DFT results

GGA-PBEsol gives a neutral Si-site vacancy in zinc silicon nitride (ZnSiN2) (P3m1) (36 atoms per supercell) a largest host-atom relaxation distance of 1.346 Å.
PBE+D3(BJ) predicts that a neutral O interstitial defect in elemental selenium (Se) (P3121) (27 atoms per supercell) has a largest host-atom relaxation distance of 0.478 Å.
GGA-PBEsol predicts that a neutral O interstitial in alpha-cristobalite GeO2 (P41212) (24-atom cell) has a largest host-atom relaxation distance of 0.626 Å.
GGA-PBE gives a neutral Ni interstitial in nickel (Ni) (27 atoms per supercell) a largest host-atom relaxation distance of 0.331 Å.
GGA-PBE predicts that a neutral O-site vacancy (site 1 of 4) in CaNb2O8Zr (C2) (24 atoms per supercell) has a largest host-atom relaxation distance of 0.217 Å.
r²SCAN predicts that a neutral He interstitial in TiNbAlC (P-6m2) (32-atom cell) has a largest host-atom relaxation distance of 0.219 Å.
GGA-PBE predicts that a neutral Mg interstitial in BaMg4Si3 (P4/mmm) (32-atom cell) has a largest host-atom relaxation distance of 0.119 Å.
rev-vdW-DF2 gives a neutral F interstitial defect in alpha-molybdenum(IV) telluride (biaxially strained by +2% in the (0001) plane, cell of 24 atoms) a largest host-atom relaxation distance of 0.380 Å.
GGA-PBEsol predicts that a neutral Ge interstitial in ordered Ge0.75Si0.25 (P3m1) (36 atoms per supercell) has a largest host-atom relaxation distance of 2.462 Å.
r²SCAN gives a neutral O vacancy (site 6 of 8) in Mg3In2SiO8 (P1) (28-atom cell) a largest host-atom relaxation distance of 0.493 Å.
GGA-PBE predicts that a neutral O-site vacancy (next to 1 Ge) in GeO8SiZr2 (I-4) (24 atoms per supercell) has a largest host-atom relaxation distance of 0.366 Å.
r²SCAN gives a neutral O interstitial in HfZrTi4N6 (P-1) (24-atom cell) a largest host-atom relaxation distance of 0.254 Å.
GGA-PBE predicts that a neutral Cu interstitial in GeSi5 (P-3m1) (48-atom cell) has a largest host-atom relaxation distance of 0.063 Å.
r²SCAN predicts that a neutral Au interstitial in Au4Th3 (R-3) (28 atoms per supercell) has a largest host-atom relaxation distance of 0.759 Å.
GGA-PBE predicts that a neutral O interstitial in Ir2O8RuW (Cmmm) (24 atoms per supercell) has a largest host-atom relaxation distance of 0.716 Å.
GGA-PBE predicts that a neutral Li interstitial defect in ordered Zr0.75Hf0.25O2 (Amm2) (24 atoms per supercell) has a largest host-atom relaxation distance of 0.271 Å.
GGA-PBE gives a neutral Pb interstitial in C5Pb2Si3 (C2) (30 atoms per supercell) a largest host-atom relaxation distance of 2.247 Å.
GGA-PBEsol predicts that a neutral Li interstitial defect in rock-salt yttrium monoantimonide (Fm-3m) (32 atoms per supercell) has a largest host-atom relaxation distance of 0.189 Å.
GGA-PBEsol gives a neutral O interstitial in ordered Mg0.25Zn0.75O (Pm) (32 atoms per supercell) a largest host-atom relaxation distance of 0.772 Å.
r²SCAN predicts that a neutral Ni-on-Cu antisite in PtNiCuAl3 (P4mm) (24-atom cell) has a largest host-atom relaxation distance of 0.062 Å.
GGA-PBEsol gives a neutral O interstitial defect in lanthanum hexaboride (LaB6) (Pm-3m) (28 atoms per supercell) a largest host-atom relaxation distance of 0.355 Å.
r²SCAN+D3(BJ) predicts that a neutral Cu interstitial defect in BiSb5Se3Te6 (Cm) (45 atoms per supercell) has a largest host-atom relaxation distance of 0.114 Å.
GGA-PBEsol gives a neutral Y interstitial in half-Heusler YNiBi (F-43m) (24-atom cell) a largest host-atom relaxation distance of 0.233 Å.
GGA-PBEsol predicts that a neutral B interstitial in CsSi (Cmcm) (36-atom cell) has a largest host-atom relaxation distance of 0.786 Å.